Computed values

Within GGA-PBEsol, rhombohedral InLiO₆Sn₂ (space group R3, #146) is found to have a ΔHf of -1.8 eV atom⁻¹. orthorhombic N₂TaV (space group Imm2, #44) (-4.5% uniaxial strain along [010]) was studied in GGA-PBE (remark: doubtful), where its electronic DOS in a window of about ±0.2 eV centered on the Fermi energy equals 0.136 states/eV per atom.